DFT-PBEsol gives Co$_{2}$AgAl (11$\bar{2}$0) [P3m1] (4.0 Å film) a work function φ of 4.37 eV. BEEF-vdW predicts that a thin (100)-oriented layer of Ba$_{3}$Al$_{2}$GeSi (about 11 Å thick (on the ordered crystal's own axes), with Mg for the outermost Al) has a work function φ of 3.16 eV. DFT-PBEsol gives LaGa$_{2}$Ge$_{2}$ (11$\bar{2}$0) [P$\bar{3}$m1] (8.8 Å film) a work function φ of 3.73 eV. r2SCAN+SOC gives Hf$_{5}$N$_{4}$ (100) [I4/m] (10.6 Å film) a work function φ of 2.80 eV. DFT-HSE06 predicts that Cr$_{8}$N (100) [P4$_{2}$/mnm] (4.1 Å film) has a work function φ of 4.92 eV. MS-PBEl gives ZrNb$_{4}$Mn$_{5}$ (110) [P4/mmm] (8.6 Å film) a work function φ of 4.33 eV. optB88-vdW gives Sc$_{5}$Ir$_{4}$In (110) [P4/mmm] (4.4 Å film) a work function φ of 3.33 eV. r2SCAN+rVV10 predicts that orthorhombic YNiO$_{3}$ perovskite (001) (10.3 Å film) has a work function φ of 5.67 eV.